{"formula": "reaction cyclo[C(C(C)(CH))CHCHC(CH2)CHCH]* → cyclo[C(CC)CHCHC(CH2)CHCH]* + CH* on Ru(0001)", "xc": "rev-vdW-DF2", "d(C–C) at the saddle point for the bond being cleaved [angstrom]": 2.06, "transition-state imaginary-mode wavenumber with immobile slab atoms, sign dropped [cm^-1]": 337, "q_ads(TS), net Bader charge [e]": -1.41, "ZPE correction to the forward barrier [eV]": -0.08}
{"formula": "the reaction CCHCO* → CHC* + CO* on Mo(110)", "xc": "rev-vdW-DF2", "d(C–C) at the saddle point for the bond being cleaved [angstrom]": 1.78, "transition-state imaginary-mode wavenumber with immobile slab atoms, sign dropped [cm^-1]": 326, "q_ads(TS), net Bader charge [e]": -1.99, "ZPE correction to the forward barrier [eV]": -0.07}